Formula, Symmetry, Case, Functional, Remark, Result
Ni_4 on unpassivated Si(100) p(2×2) (buckled-dimer reconstruction), -, "lowest form found, unreacted with the surface", rev-vdW-DF2, "the same calculation in r2SCAN+rVV10 missed its lab check; an atom lies within the surface; the lowest form lies wholly beneath the top layer; rests on an intact structure that is metastable against reacting with the surface; the program warned about an electronic state; the flat form may be barely stable, or a saddle; the flat form isn't level", mean adsorption energy per atom relative to free atoms (positive = exothermic) 4.87 eV
"amorphous multicomponent oxide with In, Ga and Zn cations in a mole ratio of 4:1:1", -, "In atom (bonded to 5 O; to 6 O without the defect; 2.18 Å from the defect) at an O vacancy with one H 2.9 Å away (charge -1; as H on metal; the missing O was bonded to 3 In and 1 Zn; the metals nearest to the vacant site are In at 1.9 Å, In at 2.1 Å, Zn at 2.2 Å, In at 2.2 Å and In at 3.6 Å)", r²SCAN, "such values missed their lab check, which had only other elements; a learned potential made the glass; it may ionize in a larger cell; metals trap two of the electrons, and in HSE06 such forms are almost never as stable as charge +1", QCC C_Q for In-115 197 MHz; quadrupole asymmetry parameter η 0.66
orthorhombic Sb2Se3, Pnma, "point defect Sn_Se, on the 4c site with 3 Sb neighbours at a mean 2.87 Å", HSE, a further charge may be stable, most positive thermodynamically stable charge state 4 e
hydroxylated (010) surface of β-Ga2O3 with OH densities of 5.8 nm⁻² (terminal) and 5.8 nm⁻² (bridging), -, "N atom (in C11H25HfN3; bonded to H, 2 C and Hf; donating an H bond to O) of reacted HfCp(NMe2)3 (turned into C11H25HfN3 (with H2 from the slab, on O)), coverage 0.73 per nm²", HSE06 ΔSCF on r2SCAN+rVV10 geometries, not checked against measurements; other products may be lower, "core-level N 1s binding-energy shift relative to N bonded to 2 C and Hf in gaseous HfCp(NMe2)3, a mean over 3 such atoms 2.17 eV"